DFT results

Calculations on Cd2HgTe4Zn (Pm, monoclinic) with AM05 (remark: doubtful: it includes the strain energy of another functional's geometry) yield an energy of mixing from Cd3ZnTe4 and Hg3ZnTe4 in the Pm structure of 2.127 meV/atom.